DFT results

r²SCAN with independent particles and HSE06's gap, at 400 nm gives schiavinatoite (NbBO$_4$) (gap: HSE06, wavelength: 400, thickness: 500) a refractive index n at 400 nm (below the direct band gap) of 2.39 and an optical birefringence at λ = 400 nm (provided ħω is below the direct bandgap) of 0.053.